First-principles data

formula, space group, system, method, remark, result
cubic indium(III) oxide, -, "complex of a molybdenum substitutional on indium and a magnesium substitutional on indium, charge +1, spin 1/2, on the In site with 6 O at a mean 2.18 Å and the In site with 6 O at a mean 2.19 Å, about C1 symmetry, nucleus: In with 6 O at 2.12 to 2.29 Å, 3.34 Å from the atom with the most spin", PBEsol on HSE06 geometries, -, net spin on the atom (in its Voronoi cell) 0.020 electrons
interstitial O near the interface of amorphous SiO₂ on amorphous InGaZnO₄ (model 2), -, "6.3 Å into the amorphous InGaZnO4 from interface 2, bonded to 1 Ga + 1 In + 1 Zn at charge +2, bonded to 1 Ga + 1 In + 1 Zn at charge -2", r2SCAN, one site in one model; one charge is only metastable; the glass itself may hold the carrier; the same calculation in HSE06 missed its lab check, transition level above valence band of amorphous InGaZnO4 (+2/+1) -0.17 eV
α-quartz silica, -, "interstitial iridium atom, charge 0, spin 1/2, about C1 symmetry, nucleus: O with 2 Si at 1.61 Å, 3.35 Å from the atom with the most spin", HSE06, -, isotropic ¹⁷O hyperfine coupling a -2.85 MHz; axial ¹⁷O hyperfine coupling b (A∥ = a + 2b) -0.49 MHz; quadrupole coupling eQVzz/h of ¹⁷O -5.20 MHz; field-gradient asymmetry η 0.19; net spin on the atom (in its Voronoi cell) 0.002 electrons; net p spin on the atom (in its PAW sphere) 0.001 electrons
ordered AlSb₀.₅As₀.₅, P-4m2, "interstitial copper atom, ordered alloy, under the most favorable growth conditions for the defect, Δμ_Cu = -0.11 eV relative to the elemental phase", r2SCAN+rVV10 with HSE06 band edges, a lower state may be missing; not checked against measurements, formation energy with Fermi level at valence band top (charge +1) 0.62 eV; formation energy with Fermi level at valence band top (charge -1) 3.37 eV; formation energy with Fermi level in mid gap 1.29 eV
gallium arsenide, F-43m, "Ge_Ga at the Ga core of the 90° Shockley partial dislocation, Burgers vector 1/6⟨112⟩, line along ⟨110⟩, glide plane (111), core structure: glide set, with the double-period reconstruction, one defect per 16.0 Å of line", r2SCAN, -, "distance from Ge to its nearest atom (at the core, charge +1) 2.45 Å; Löwdin charge of Ge (at the core, charge +1) 0.15 e; distance of its best site from the core's centre (charge +1) 3.0 Å; excess Voronoi volume of its best site in the clean core (charge +1) 2.7 %"
polar orthorhombic (Pca21) Hf0.75Zr0.25O2 with Si on 3.12% of the cation sites, -, "stress-free, one quasi-random Hf23Zr8SiO64 cell", HSE06 on r2SCAN+rVV10 geometries, not checked against measurements, calculated band gap (counting any defect levels) 5.77 eV
sinoite (disilicon dinitride oxide), -, "fluorine substitutional on oxygen, M_tot = 1 μ_B at q = 0, M_tot = 0 μ_B at q = -1, metastable state at q = 0", HISS + one-dimensional multiphonon theory with HSE06 coupling, "one charge is never the lowest (negative U); it has rearranged away from the named sites; one vibration describes it poorly; near or past the s-wave limit, so it only shows fast capture; depends on where the coupling is taken; such values missed their lab check badly, and real capture can be far faster", direct multiphonon capture cross-section at 300 K (electron capture at charge 0) 8.1e-14 cm²
CF4 adsorbed on bare Ti(0001), -, "coverage 0.84 per nm², intact", r2SCAN+rVV10, the program warned about an electronic state; the slab's magnetism is unchecked; the slab's magnetism is probably much exaggerated, shortest nonbonded distance from adsorbate F to surface Ti 3.57 Å; largest change in C-F bond length on adsorption 0.002 Å